Crystal & Space group & Case & Theory & Substitution energy E$_{sub}$ [eV] \\
\hline
Hg$_3$Zn$_4$Te$_7$ & P1, No. 1 & Zn-site In (site 2 of 4), 1 in 8 & PET-MAD-S 1.6 (machine-learned potential) & 0.18 \\